compound; space group; case; functional; quadrupole coupling eQVzz/h of ⁹¹Zr [MHz]; net spin on the atom (in its Voronoi cell) [electrons]
baddeleyite (O2Zr); -; O-site C (C_O), charge +3, spin 1/2, on the O site with 3 Zr at a mean 2.09 Å, about C1 symmetry, nucleus: Zr with 6 O at 2.06 to 2.21 Å and 1 C at 2.33 Å, 2.33 Å from the atom with the most spin; PBEsol on HSE06 geometries; 37.6; 0.112
HfZrO4; Pc; vacancy of O, polar orthorhombic phase, Hf and Zr in alternate (001) planes, charge +1, spin 1/2, on the O site with 1 Hf and 2 Zr at a mean 2.11 Å, about C1 symmetry, nucleus: Zr with 6 O at 2.10 to 2.22 Å, with the most spin; DD-PBE0 on HSE06 geometries; -56.0; 0.274